1. 2H-MoS2 (space group P63/mmc), Pb on Mo's site: DD-RSH-CAM distance from the Pb atom to its nearest neighbour, S (charge 0) 2.59 Å, displacement of the Pb atom from the lattice site (charge 0) 0.05 Å, distance from the Pb atom to its nearest neighbour, S (charge -1) 2.56 Å, displacement of the Pb atom from the lattice site (charge -1) 0.07 Å, distance from the Pb atom to its nearest neighbour, S (charge -2) 2.56 Å, displacement of the Pb atom from the lattice site (charge -2) 0.08 Å